Task: estimate the ωB97M-V/SMD//B3LYP-D4 result for the aqueous oxidation of the Si-Ge bond of Si(GeH3)(OH)2-GeH3 (a cluster model of SiGe) by peracetic acid with HF (3 further explicit waters, etchant at 1 mol/L, its parts already together, multistep oxidation) (remark: this method missed its lab check; the change with temperature is unreliable; ωB97M-V's barriers for Ge and SiGe are far above those from measured etch rates).
Answer: Gibbs free energy barrier at 80 °C (largest rise from the reactants or any preceding minimum) 93.1 kJ/mol and log10 of the Eyring rate constant per bond (s⁻¹) at 80 °C and 1 M preassociated etchant -0.9

Q: What does ωB97M-V/SMD//B3LYP-D4 give for hydrolysis of the Si–N bond in the silicon nitride cluster model SiH(OH)2-NHSiH3 by water in aqueous solution (3 further explicit waters, in pure water, direct path with no adduct) (remark: this method missed its lab check; the change with temperature is unreliable; ωB97M-V's Si-N barriers are far below those from measured etch rates)?
A: The Gibbs free energy barrier at 80 °C (largest rise from the reactants or any preceding minimum) is 90.8 kJ/mol, the log₁₀(k_TST/s⁻¹) per bond (pure H₂O, 80 °C) is -0.6, the Gibbs free energy barrier at 160 °C (largest rise from the reactants or any preceding minimum) is 102.9 kJ/mol and the log₁₀(k_TST/s⁻¹) per bond (pure H₂O, 160 °C) is 0.5.

Task: estimate the ωB97M-V/SMD//B3LYP-D4 result for the splitting of the Ti–N bond of Ti(OH)3-NH2 (a molecular model of the oxidised surface of titanium nitride) on reaction with HF in water (3 further explicit waters, etchant at 1 mol/L, a path on which the metal first binds the new group) (remark: this method missed its lab check; the change with temperature is unreliable; the metal has fewer neighbors than in many solids, so may react far more easily than its film; the metal may hold too few waters; ωB97M-V's barriers on metals are below measured ones).
Answer: Gibbs free energy barrier at 80 °C (largest rise from the reactants or any preceding minimum) 32.8 kJ/mol and base-10 logarithm of the per-bond Eyring rate in s⁻¹ at 80 °C and an etchant concentration of 1 mol L⁻¹ 8.0

Task: estimate the ωB97M-V/SMD//B3LYP-D4 result for the reaction in water in which HO2⁻ oxidizes the Ge-H bond of GeH2(SiH3)-H (a molecular model of SiGe) (3 further explicit waters, etchant at 1 mol/L, one-step oxidation) (remark: this method missed its lab check; the change with temperature is unreliable; B3LYP-D4 and ωB97M-V disagree, so the saddle may be misplaced; probably too high, as this functional overestimates saddles with a long O-O bond; ωB97M-V's barriers for Ge and SiGe are far above those from measured etch rates).
Answer: Gibbs free energy barrier at 80 °C (largest rise from the reactants or any preceding minimum) 145.8 kJ/mol and base-10 logarithm of the per-bond Eyring rate in s⁻¹ at 80 °C and an etchant concentration of 1 mol L⁻¹ -8.7

Q: What does ωB97M-V/SMD//B3LYP-D4 give for the aqueous cleavage of the Sn-O bond of Sn(OH)3-OGa(OH)2(H2O) (a cluster model of an oxide of In, Ga, Zn or Sn, such as IGZO or ITO) by H2O2 (keeping its O-O bond) (3 further explicit waters, etchant at 1 mol/L, a path on which the metal first binds the new group) (remark: this method missed its lab check; the change with temperature is unreliable; the metal has fewer neighbors than in many solids, so may react far more easily than its film; the metal may hold too few waters; ωB97M-V's barriers on metals are below measured ones; forms with a further bridge, which can be much lower, were left out)?
A: The Gibbs free energy barrier at 80 °C (largest rise from the reactants or any preceding minimum) is 53.2 kJ/mol and the base-10 logarithm of the per-bond Eyring rate in s⁻¹ at 80 °C and an etchant concentration of 1 mol L⁻¹ is 5.0.

Q: What does ωB97M-V/SMD//B3LYP-D4 give for the aqueous cleavage of the Ga-O bond of [Ga(OH)3-OSi(OH)3]⁻ (a cluster model of a silicate of Ga) by F⁻ (3 further explicit waters, etchant at 1 mol/L, a path on which the metal first binds the new group) (remark: this method missed its lab check; the change with temperature is unreliable; continuum solvation is poor at so high a charge; the metal has fewer neighbors than in many solids, so may react far more easily than its film; the metal may hold too few waters; ωB97M-V's barriers on metals are below measured ones; forms with a further bridge, which can be much lower, were left out)?
A: The Gibbs free energy barrier at 80 °C (largest rise from the reactants or any preceding minimum) is 72.3 kJ/mol and the base-10 logarithm of the per-bond Eyring rate in s⁻¹ at 80 °C and an etchant concentration of 1 mol L⁻¹ is 2.2.

Q: What does ωB97M-V/SMD//B3LYP-D4 give for the aqueous cleavage of the Si-F bond of Si(OSiH3)3-F (a cluster model of fluorinated SiO2) by water (3 further explicit waters, in pure water, associative path) (remark: this method missed its lab check; the change with temperature is unreliable)?
A: The Gibbs free energy barrier at 80 °C (largest rise from the reactants or any preceding minimum) is 77.4 kJ/mol, the log₁₀(k_TST/s⁻¹) per bond (pure H₂O, 80 °C) is 1.4, the Gibbs free energy barrier at 160 °C (largest rise from the reactants or any preceding minimum) is 93.7 kJ/mol and the log₁₀(k_TST/s⁻¹) per bond (pure H₂O, 160 °C) is 1.7.

Task: estimate the ωB97M-V/SMD//B3LYP-D4 result for aqueous H2SO5 oxidation of the Si-C bond in a Si(OH)3-CH3 cluster representing low-k SiCOH (3 further explicit waters, etchant at 1 mol/L, its parts already together, multistep oxidation) (remark: this method missed its lab check; the change with temperature is unreliable; probably too high, as this functional overestimates saddles with a long O-O bond).
Answer: Gibbs free energy barrier at 80 °C (largest rise from the reactants or any preceding minimum) 173.7 kJ/mol, log10 of the Eyring rate constant per bond (s⁻¹) at 80 °C and 1 M preassociated etchant -12.8, Gibbs free energy barrier at 130 °C (largest rise from the reactants or any preceding minimum) 184.5 kJ/mol and log10 of the Eyring rate constant per bond (s⁻¹) at 130 °C and 1 M preassociated etchant -11.0

Q: What does ωB97M-V/SMD//B3LYP-D4 give for the splitting of the Ti–N bond of Ti(OH)3-NHTi(OH)3 (a molecular model of the oxidised surface of titanium nitride) on reaction with NH3 in water (3 further explicit waters, etchant at 1 mol/L, a path on which the metal first binds the new group) (remark: this method missed its lab check; the change with temperature is unreliable; the metal has fewer neighbors than in many solids, so may react far more easily than its film; the metal may hold too few waters; ωB97M-V's barriers on metals are below measured ones; forms with a further bridge, which can be much lower, were left out)?
A: The Gibbs free energy barrier at 80 °C (largest rise from the reactants or any preceding minimum) is 46.2 kJ/mol and the base-10 logarithm of the per-bond Eyring rate in s⁻¹ at 80 °C and an etchant concentration of 1 mol L⁻¹ is 6.0.

Q: What does ωB97M-V/SMD//B3LYP-D4 give for hydrolysis of the Si–N bond in the silicon nitride cluster model Si(NH2)(OH)2-NHSiH3 by water in aqueous solution (3 further explicit waters, in pure water, associative path) (remark: this method missed its lab check; the change with temperature is unreliable; ωB97M-V's Si-N barriers are far below those from measured etch rates)?
A: The Gibbs free energy barrier at 80 °C (largest rise from the reactants or any preceding minimum) is 62.8 kJ/mol, the log₁₀(k_TST/s⁻¹) per bond (pure H₂O, 80 °C) is 3.6, the Gibbs free energy barrier at 160 °C (largest rise from the reactants or any preceding minimum) is 76.2 kJ/mol and the log₁₀(k_TST/s⁻¹) per bond (pure H₂O, 160 °C) is 3.8.

Task: estimate the ωB97M-V/SMD//B3LYP-D4 result for the oxidative attack of peracetic acid on the Ge–Si bond of Ge(OH)3–SiH3 (a cluster mimicking SiGe) in aqueous medium (3 further explicit waters, etchant at 1 mol/L, multistep oxidation) (remark: this method missed its lab check; the change with temperature is unreliable; ωB97M-V's barriers for Ge and SiGe are far above those from measured etch rates).
Answer: Gibbs free energy barrier at 80 °C (largest rise from the reactants or any preceding minimum) 87.0 kJ/mol and base-10 logarithm of the per-bond Eyring rate in s⁻¹ at 80 °C and an etchant concentration of 1 mol L⁻¹ 0.0

Task: estimate the ωB97M-V/SMD//B3LYP-D4 result for OH⁻-induced splitting of In(OH)2(H2O)-OIn(OH)2(H2O) (In2O3 model cluster) at its In–O bond under aqueous conditions (3 further explicit waters, etchant at 1 mol/L, hydrolysis) (remark: this method missed its lab check; the change with temperature is unreliable; the metal has fewer neighbors than in many solids, so may react far more easily than its film; the metal may hold too few waters; ωB97M-V's barriers on metals are below measured ones; forms with a further bridge, which can be much lower, were left out).
Answer: Gibbs free energy barrier at 80 °C (largest rise from the reactants or any preceding minimum) 26.8 kJ/mol and base-10 logarithm of the per-bond Eyring rate in s⁻¹ at 80 °C and an etchant concentration of 1 mol L⁻¹ 8.9

Task: estimate the ωB97M-V/SMD//B3LYP-D4 result for the aqueous oxidation of the Si-Si bond of Si(GeH3)(SiH3)(OH)-SiH3 (a cluster model of SiGe) by peracetic acid (3 further explicit waters, etchant at 1 mol/L, multistep oxidation) (remark: this method missed its lab check; the change with temperature is unreliable).
Answer: Gibbs free energy barrier at 80 °C (largest rise from the reactants or any preceding minimum) 102.3 kJ/mol and base-10 logarithm of the per-bond Eyring rate in s⁻¹ at 80 °C and an etchant concentration of 1 mol L⁻¹ -2.3

Task: estimate the ωB97M-V/SMD//B3LYP-D4 result for the aqueous cleavage of the Hf-N bond of Hf(NH2)3-NHHf(NH2)3 (a cluster model of a nitrogen-rich nitride of Hf) by HF2⁻ (3 further explicit waters, etchant at 1 mol/L, a path on which the metal first binds the new group) (remark: this method missed its lab check; the change with temperature is unreliable; the metal has fewer neighbors than in many solids, so may react far more easily than its film; the metal may hold too few waters; ωB97M-V's barriers on metals are below measured ones; forms with a further bridge, which can be much lower, were left out).
Answer: Gibbs free energy barrier at 80 °C (largest rise from the reactants or any preceding minimum) 46.2 kJ/mol and base-10 logarithm of the per-bond Eyring rate in s⁻¹ at 80 °C and an etchant concentration of 1 mol L⁻¹ 6.0

Task: estimate the ωB97M-V/SMD//B3LYP-D4 result for the aqueous cleavage of the Si-O bond of Si(OH)3-OH by HF with HCl (3 further explicit waters, etchant at 1 mol/L, its parts already together, associative path) (remark: this method missed its lab check; the change with temperature is unreliable).
Answer: Gibbs free energy barrier at 80 °C (largest rise from the reactants or any preceding minimum) 66.5 kJ/mol and log10 of the Eyring rate constant per bond (s⁻¹) at 80 °C and 1 M preassociated etchant 3.0

Task: estimate the ωB97M-V/SMD//B3LYP-D4 result for the reaction of Si(SiH3)2(OH)-SiH3 with H2O2/HF in water (Si-Si bond oxidation, silicon cluster model) (3 further explicit waters, etchant at 1 mol/L, its parts already together, one-step oxidation) (remark: this method missed its lab check; the change with temperature is unreliable).
Answer: Gibbs free energy barrier at 80 °C (largest rise from the reactants or any preceding minimum) 114.4 kJ/mol and log10 of the Eyring rate constant per bond (s⁻¹) at 80 °C and 1 M preassociated etchant -4.1

Task: estimate the ωB97M-V/SMD//B3LYP-D4 result for the oxidative attack of aqueous HO2⁻ on the Ge–Si bond of the GeH2(OH)–SiH3 cluster model of SiGe (3 further explicit waters, etchant at 1 mol/L, multistep oxidation) (remark: this method missed its lab check; the change with temperature is unreliable; ωB97M-V's barriers for Ge and SiGe are far above those from measured etch rates).
Answer: Gibbs free energy barrier at 80 °C (largest rise from the reactants or any preceding minimum) 43.8 kJ/mol and base-10 logarithm of the per-bond Eyring rate in s⁻¹ at 80 °C and an etchant concentration of 1 mol L⁻¹ 6.4

Task: estimate the ωB97M-V/SMD//B3LYP-D4 result for the aqueous cleavage of the Ge-Si bond of GeH(GeH3)(SiH3)-SiH3 (a cluster model of SiGe) by F⁻ (3 further explicit waters, etchant at 1 mol/L, direct path with no adduct) (remark: this method missed its lab check; the change with temperature is unreliable; ωB97M-V's barriers for Ge and SiGe are far above those from measured etch rates).
Answer: Gibbs free energy barrier at 80 °C (largest rise from the reactants or any preceding minimum) 186.2 kJ/mol and base-10 logarithm of the per-bond Eyring rate in s⁻¹ at 80 °C and an etchant concentration of 1 mol L⁻¹ -14.7

Q: What does ωB97M-V/SMD//B3LYP-D4 give for the aqueous cleavage of the Si-Cl bond of SiCl3-Cl by OH⁻ (3 further explicit waters, etchant at 1 mol/L, associative path) (remark: this method missed its lab check; the change with temperature is unreliable)?
A: The Gibbs free energy barrier at 80 °C (largest rise from the reactants or any preceding minimum) is 61.1 kJ/mol and the base-10 logarithm of the per-bond Eyring rate in s⁻¹ at 80 °C and an etchant concentration of 1 mol L⁻¹ is 3.8.

Q: What does ωB97M-V/SMD//B3LYP-D4 give for the aqueous cleavage of the Si-C bond of Si(CH2SiH3)(OH)2-CH2SiH3 (a cluster model of SiC or SiCO) by HF2⁻ (3 further explicit waters, etchant at 1 mol/L, associative path) (remark: this method missed its lab check; the change with temperature is unreliable)?
A: The Gibbs free energy barrier at 80 °C (largest rise from the reactants or any preceding minimum) is 159.2 kJ/mol and the base-10 logarithm of the per-bond Eyring rate in s⁻¹ at 80 °C and an etchant concentration of 1 mol L⁻¹ is -10.7.

Q: What does ωB97M-V/SMD//B3LYP-D4 give for hydrolysis of the Si–N bond in the silicon nitride cluster model Si(NH2)3-NHSi(NH2)3 by water in aqueous solution (3 further explicit waters, in pure water, associative path) (remark: this method missed its lab check; the change with temperature is unreliable; ωB97M-V's Si-N barriers are far below those from measured etch rates)?
A: The Gibbs free energy barrier at 80 °C (largest rise from the reactants or any preceding minimum) is 82.2 kJ/mol, the log₁₀(k_TST/s⁻¹) per bond (pure H₂O, 80 °C) is 0.7, the Gibbs free energy barrier at 160 °C (largest rise from the reactants or any preceding minimum) is 97.2 kJ/mol and the log₁₀(k_TST/s⁻¹) per bond (pure H₂O, 160 °C) is 1.2.

Q: What does ωB97M-V/SMD//B3LYP-D4 give for the aqueous cleavage of the Ge-H bond of GeH(GeH3)(OH)-H (a cluster model of germanium) by water (3 further explicit waters, in pure water, direct path with no adduct) (remark: this method missed its lab check; the change with temperature is unreliable; ωB97M-V's barriers for Ge and SiGe are far above those from measured etch rates)?
A: The Gibbs free energy barrier at 80 °C (largest rise from the reactants or any preceding minimum) is 172.3 kJ/mol, the log₁₀(k_TST/s⁻¹) per bond (pure H₂O, 80 °C) is -12.6, the Gibbs free energy barrier at 160 °C (largest rise from the reactants or any preceding minimum) is 185.8 kJ/mol and the log₁₀(k_TST/s⁻¹) per bond (pure H₂O, 160 °C) is -9.4.

Task: estimate the ωB97M-V/SMD//B3LYP-D4 result for the aqueous cleavage of the Ga-O bond of Ga(OH)2(H2O)-OSn(OH)3 (a cluster model of an oxide of In, Ga, Zn or Sn, such as IGZO or ITO) by oxalic acid (3 further explicit waters, etchant at 1 mol/L, a path on which the metal first binds the new group) (remark: this method missed its lab check; the change with temperature is unreliable; the metal has fewer neighbors than in many solids, so may react far more easily than its film; the metal may hold too few waters; ωB97M-V's barriers on metals are below measured ones; forms with a further bridge, which can be much lower, were left out).
Answer: Gibbs free energy barrier at 80 °C (largest rise from the reactants or any preceding minimum) 61.9 kJ/mol and base-10 logarithm of the per-bond Eyring rate in s⁻¹ at 80 °C and an etchant concentration of 1 mol L⁻¹ 3.7

Task: estimate the ωB97M-V/SMD//B3LYP-D4 result for Ge-Ge bond oxidation by HO2⁻ in water (Ge cluster model GeHF2-GeH3) (3 further explicit waters, etchant at 1 mol/L, multistep oxidation) (remark: this method missed its lab check; the change with temperature is unreliable; probably too high, as this functional overestimates saddles with a long O-O bond; ωB97M-V's barriers for Ge and SiGe are far above those from measured etch rates).
Answer: ΔG‡(80 °C, largest rise from reactants or any earlier minimum, incl. off-path) 99.2 kJ/mol and base-10 logarithm of the per-bond Eyring rate in s⁻¹ at 80 °C and an etchant concentration of 1 mol L⁻¹ -1.8